First-principles data

## KSiO2H (space group No. 63), in the unit cell of KCO2H
mBJ results
calculated Eg^dir: 4.085 eV